{"formula": "cubic Al₃Sc (scandium trialuminide)", "sg": "Pm3̄m, cubic", "case": "point defect Ta_Al", "xc": "DFT (PBEsol)", "remark": "not checked against measurements", "formation energy above that of the most favorable Ta site, at the Al-rich extreme where the formation energy of a native defect falls to zero [eV]": 2.65, "formation energy above that of the most favorable Ta site, at the Sc-rich extreme where the formation energy of a native defect falls to zero [eV]": 0.00, "defect formation energy relative to the lowest-energy Ta site, with chemical potentials halfway between their extremes [eV]": 0.96}